formula & space group & functional & ρ_calc [g/cc] & ΔE vs. competing phases [meV/atom] & cohesive energy (E_coh) [eV atom⁻¹] & D(EF) [per eV per atom] \\
\hline
Zr3O & P6_3/mcm & r²SCAN & 6.56 & 79 & 6.42 & 0.56 \\
Mn2Fe2Rh5Hg3 & Pmm2 & r²SCAN & 11.48 & 53 & 3.91 & 0.46 \\